DFT results

crystal, system, functional, Se-Si distance [Å]
gaseous Se(SiH3)⁺, "triplet, cation of: (silyl)selenium", ωB97X-D3(BJ), 2.382